Task: estimate the HISS result for a Si dangling bond (backed by two Si and one Ge, a centre of the Pb family) with B in place of the Si near the interface of SiO2 on pseudomorphic Si0.5Ge0.5(001) with the in-plane lattice constant of Si (0.9 Å into the Si0.5Ge0.5 from interface 1) (remark: one site in one model; not checked against measurements).
Answer: passivation reaction energy (negative if exothermic) exchanging atoms with α-rhombohedral B and Si (Fermi level at mid-gap of Si0.5Ge0.5) 0.08 eV

Task: estimate the hybrid DFT (HSE06) result for a Si dangling bond (backed by two N and one O) with B in place of the Si near the interface of Si4O5N2 on Si(001) (4.1 Å into the amorphous Si4O5N2 from interface 1) (remark: one site in one model; not checked against measurements).
Answer: passivation reaction energy (negative if exothermic) exchanging atoms with α-rhombohedral B and Si (Fermi level at mid-gap of Si) -0.95 eV

Task: estimate the DFT (r2SCAN) result for boron substituting for a threefold-coordinated silicon atom bonded to three nitrogen atoms close to the interface of SiO2 on Si3N4 (6.8 Å into the amorphous Si3N4 from interface 1) (remark: one site in one model; not checked against measurements).
Answer: passivation reaction energy (negative if exothermic) exchanging atoms with α-rhombohedral B and Si (Fermi level at mid-gap of amorphous Si3N4) -0.88 eV

Task: estimate the DFT (r2SCAN) result for a Si dangling bond (backed by three O) with B in place of the Si near the interface of SiO2 on Si0.75Ge0.25(110) strained to Si (4.3 Å into the amorphous SiO2 from interface 2) (remark: one site in one model; not checked against measurements).
Answer: passivation reaction energy (negative if exothermic) exchanging atoms with α-rhombohedral B and Si (Fermi level at mid-gap of Si0.75Ge0.25) -1.59 eV

Task: estimate the hybrid DFT (HSE06) result for a Si dangling bond (backed by one Ge, one O and one Si) with B in place of the Si near the interface of HfO2/SiO2 on Si0.75Ge0.25(001) strained to Si (0.6 Å into the Si0.75Ge0.25 from interface 1, the upper (001) face of Si0.75Ge0.25 against SiO2) (remark: one site in one model; not checked against measurements).
Answer: passivation reaction energy (negative if exothermic) exchanging atoms with α-rhombohedral B and Si (Fermi level at mid-gap of Si0.75Ge0.25) -0.41 eV